Computed values

* YScIrZn intermetallic [F$\bar{4}$3m]: r²SCAN D(E) averaged from about 0.2 eV below to about 0.2 eV above E$_{F}$ 0.525 states/eV per atom, mean Fermi velocity ⟨v$_{F}$⟩ 5.789 10⁵ m/s, Drude plasma energy ħω_p averaged over directions 5.040 eV, direction-averaged ρλ 11.55 10⁻¹⁶ Ω m²